Calculated properties

When HgPbSeS (P3m1) is calculated with HSE06 with spin-orbit coupling, the share of the conduction edge's spins on one axis in HSE06 is 50 %, the spin splitting at the conduction edge in HSE06 is 0.000 meV, the band gap with spin-orbit coupling in HSE06 is 1.19 eV, the spin splitting at the valence edge in HSE06 is 84 meV, the Rashba coefficient of the conduction edge in HSE06 is 0.22 eV Å and the overall share of the conduction edge's spins on one axis in HSE06 is 50 %.

When RbBiO2 (Ima2) is calculated with HSE06 with spin-orbit coupling, the share of the conduction edge's spins on one axis in HSE06 is 90 %, the spin splitting at the conduction edge in HSE06 is 26 meV, the band gap with spin-orbit coupling in HSE06 is 2.49 eV, the share of the valence edge's spins on one axis in HSE06 is 72 %, the spin splitting at the valence edge in HSE06 is 86 meV and the Rashba coefficient of the conduction edge in HSE06 is 0.65 eV Å.

We ran HSE06 with spin-orbit coupling on GaAlTe2 (R3m) and found that its share of the conduction edge's spins on one axis in HSE06 is 89 %, its spin splitting at the conduction edge in HSE06 is 6 meV, its band gap with spin-orbit coupling in HSE06 is 1.31 eV, its share of the valence edge's spins on one axis in HSE06 is 50 %, its spin splitting at the valence edge in HSE06 is 3 meV and its Rashba coefficient of the conduction edge in HSE06 is 0.37 eV Å.

We ran HSE06 with spin-orbit coupling on BiF<sub>3</sub> (bismuth(III) fluoride) (P6<sub>3</sub>cm) and found that its share of the conduction edge's spins on one axis in HSE06 is 100 %, its spin splitting at the conduction edge in HSE06 is 74 meV, its band gap with spin-orbit coupling in HSE06 is 5.75 eV, its spin splitting at the valence edge in HSE06 is 1 meV, its Rashba coefficient of the conduction edge in HSE06 is 0.19 eV Å and its overall share of the conduction edge's spins on one axis in HSE06 is 50 %.